Calculated properties

formula & case & theory & result \\
\hline
gaseous CrBr3 & name: chromium tribromide & ωB97M-V without VV10//ωB97X-D3(BJ) & permanent dipole moment (PDM) 0.85 D \\
gaseous Ni(mmp)2 & mmp: 1-methoxy-2-methyl-2-propoxo & PBE0-D3(BJ) & dipole moment of the molecule, μ 0.01 D; E(HOMO) -6.21 eV; calculated frontier orbital energy gap 5.06 eV; zero point energy 836.9 kJ mol⁻¹; standard-state entropy at 298 K 584 J/(mol K); harmonic wavenumber of the strongest infrared band 1002 cm⁻¹ \\
H–Si pair (neutral atoms, isolated) & lowest state identified, negative values mean the silicon end is negative & scalar-relativistic r²SCAN & electric dipole moment at an internuclear distance of 0.6 Å -1.31 D; electric dipole moment at an internuclear distance of 0.7 Å -1.38 D; electric dipole moment at an internuclear distance of 0.8 Å -1.37 D; electric dipole moment at an internuclear distance of 0.9 Å -1.30 D; electric dipole moment at an internuclear distance of 1 Å -1.18 D; electric dipole moment at an internuclear distance of 1.1 Å -1.04 D \\
Mg–Si pair (neutral atoms, isolated) & lowest state identified, negative values mean the silicon end is negative & scalar-relativistic r²SCAN & electric dipole moment at an internuclear distance of 0.35 Å 0.88 D; electric dipole moment at an internuclear distance of 0.4 Å 0.29 D; electric dipole moment at an internuclear distance of 0.45 Å 0.09 D; electric dipole moment at an internuclear distance of 0.5 Å 0.37 D; electric dipole moment at an internuclear distance of 0.6 Å -1.92 D; electric dipole moment at an internuclear distance of 0.7 Å -2.36 D \\
gaseous CrBr4 & - & PBE0-D3(BJ) & dipole moment of the molecule, μ 0.00 D; E(HOMO) -8.38 eV; calculated frontier orbital energy gap 3.75 eV; zero point energy 10.7 kJ mol⁻¹; standard-state entropy at 298 K 397 J/(mol K); harmonic wavenumber of the strongest infrared band 383 cm⁻¹ \\
an isolated pair of neutral Cl and Re atoms & lowest electronic state found, positive if the Re end is positive & scalar-relativistic r²SCAN & electric dipole moment at an internuclear distance of 0.3 Å -2.93 D; electric dipole moment at an internuclear distance of 0.35 Å -2.66 D; electric dipole moment at an internuclear distance of 0.4 Å -3.24 D; electric dipole moment at an internuclear distance of 0.45 Å -2.94 D; electric dipole moment at an internuclear distance of 0.5 Å -2.76 D; electric dipole moment at an internuclear distance of 0.6 Å -2.15 D \\
gaseous Cu(hfac)2(AsH3) & hfac: hexafluoroacetylacetonato & PBE0-D3(BJ) & dipole moment of the molecule, μ 1.65 D; E(HOMO) -7.97 eV; calculated frontier orbital energy gap 4.73 eV; zero point energy 415.8 kJ mol⁻¹; standard-state entropy at 298 K 828 J/(mol K); harmonic wavenumber of the strongest infrared band 1240 cm⁻¹ \\
gaseous Mn(OAc)2 & name: bis(acetato)manganese & ωB97M-V without VV10//ωB97X-D3(BJ) & permanent dipole moment (PDM) 0.12 D \\
gaseous [ZnFCl]2 & - & PBE0-D3(BJ) & dipole moment of the molecule, μ 0.01 D; E(HOMO) -9.07 eV; calculated frontier orbital energy gap 6.81 eV; zero point energy 19.3 kJ mol⁻¹; standard-state entropy at 298 K 390 J/(mol K); harmonic wavenumber of the strongest infrared band 507 cm⁻¹ \\
gaseous Hf(OSiH3)(CH3O)(MeCp)2 & - & ωB97X-D3(BJ) & electric dipole magnitude 2.32 D \\
gaseous RhHCl2 & - & ωB97X-D3(BJ) & electric dipole magnitude 0.22 D \\
Mg–Pd pair (neutral atoms, isolated) & lowest state identified, negative values mean the palladium end is negative & scalar-relativistic r²SCAN & electric dipole moment at an internuclear distance of 1.1 Å -0.04 D; electric dipole moment at an internuclear distance of 1.2 Å 0.51 D; electric dipole moment at an internuclear distance of 1.3 Å 0.45 D; electric dipole moment at an internuclear distance of 1.4 Å -0.09 D; electric dipole moment at an internuclear distance of 1.5 Å -0.48 D; electric dipole moment at an internuclear distance of 1.6 Å -0.76 D \\